Simulation summary

## S diffusion along the coincidence interface of Rh(111) with TiN(001), matched at 16:11 surface cells, rotated by 4.3°, TiN strained by 2.4% and -0.8%
RPBE results
remark: the same calculation in r2SCAN missed its lab check; an idealized interface
migration barrier of the pair of substitutional S and a vacancy on Rh sites (along [-101]): 1.07 eV
migration barrier of the pair of substitutional S and a vacancy on Rh sites (along [1-21]): 1.07 eV
migration barrier of the S interstitial or interstitialcy (along [-101]): 1.26 eV
migration barrier of the S interstitial or interstitialcy (along [1-21]): 1.26 eV